formula	space group	functional	calculated min. direct gap [eV]
ordered Ge₀.₂₅Si₀.₇₅	R3m, no. 160	HSE06@PBE	1.790